Within r2SCAN, Si at the Σ7 (321)[-111] symmetric tilt grain boundary in fcc Ir (substituting on the most compressed Ir site, one solute atom per 0.83 nm²) (remark: this method missed its lab check) is found to have a segregation energy from a substitutional site in bulk Ir (negative if bound) of 0.02 eV.